Simulation summary

According to LAK ΔSCF on r2SCAN geometries, a Zn atom (neighbours O at 1.96, 1.99, 2.02 and 2.04 Å; nearest metal In at 2.99 Å; 2.67 Å from the defect) at interstitial H (charge +1; as a hydroxyl; nearest metals Zn at 2.4 Å, Zn at 2.5 Å, Zn at 2.7 Å, In at 3.1 Å and Ga at 3.4 Å) in amorphous InGaZnO4 of low density (5.53 g/cm³) (remark: not checked against measurements; a learned potential made the glass; includes a lasting rearrangement of the glass; without the cell's charged background, about 0.2 eV higher per unit of positive charge) has a zinc 2p core-level binding energy minus its mean value in the film without defects of 0.14 eV.